Calculations on rhombohedral ordered InAs0.4Sb0.6 in R3m with GGA-PBEsol yield an elastic constant C44 of 19.46 GPa, a Poisson's ratio (Hill average) of 0.302, a Vickers hardness (empirical estimate) of 3.204 GPa, a longitudinal speed of sound in a polycrystal of 3.642 km/s, a transverse speed of sound in a polycrystal of 1.938 km/s and an elastic Debye temperature of 203.0 K.